DFT results

GeMn2 (P-62m) by PBEsol → net magnetic moment μ 1.85 Bohr magnetons per atom
Au2CuGe4 (R-3m) by r2SCAN+rVV10 → calculated E_gap 0.00 eV
PdRh3Ni4As2P2 (Pmm2) by SevenNet-l3i5 (machine-learned potential) → cell volume per atom 13.0 Å³ per atom
AuS2Cl (C2221) by rev-vdW-DF2 (remark: doubtful: two programs disagree under rev-vdW-DF2) → electron effective mass m* 0.45 m_0